- orthorhombic ScCoB$_2$ (space group Pnma), face: (0 1 0), rich: B: r²SCAN surface energy of the most stable (010) termination in the B-rich limit 2.65 J m-2
- beta-WB, face: (0 1 0), rich: B: r²SCAN surface energy of the most stable (010) termination in the B-rich limit 2.60 J m-2, work function of the most stable (010) termination in the B-rich limit 4.55 eV
- Nb5B6 (space group Cmmm), face: (0 1 0), rich: B: r²SCAN surface energy of the most stable (010) termination in the B-rich limit 2.90 J m-2, work function of the most stable (010) termination in the B-rich limit 5.37 eV